Computed values

According to harmonic transition-state theory on r2SCAN+rVV10//rev-vdW-DF2, the reaction Ru(Me-amd)* + H* → Ru* + HMe-amd* on Ru(0001) (HMe-amd: N,N'-dimethylacetamidine, Me-amd: N,N'-dimethylacetamidinate) (remark: the same calculation in rev-vdW-DF2 missed its lab check on barriers; the saddle is only one stage's, and another may be higher; DFT didn't follow the whole path) has a log10 of the forward rate constant in s⁻¹ at 200 °C, per site at unit coverages of -3.5, a log10 of the forward rate constant in s⁻¹ at 300 °C, per site at unit coverages of -0.6, a log10 of the forward rate constant in s⁻¹ at 400 °C, per site at unit coverages of 1.4 and a log10 k_b (s⁻¹ per site, unit coverages) at 300 °C of 2.6.

According to harmonic transition-state theory on r2SCAN+rVV10//rev-vdW-DF2, *MoOCl → *MoCl + *O on Mo(110) predosed with oxygen to 10.7 atoms nm⁻² (slab cell with a surface area of 1.12 nm²) (remark: the same calculation in rev-vdW-DF2 missed its lab check on clean surfaces' barriers; the layer rearranges into a higher form than its reference, and a lower one may exist; the layer has a lower arrangement that the search missed; the barrier may be too high, as the path starts above the reactants' lowest state; the saddle has no imaginary mode on a rigid slab; may be too fast, as any rise to the separated fragments isn't counted) has a log10(k_1/s⁻¹), forward step, T = 200 °C of -0.4, a log10(k_1/s⁻¹), forward step, T = 300 °C of 2.0 and a log10(k_1/s⁻¹), forward step, T = 400 °C of 3.7.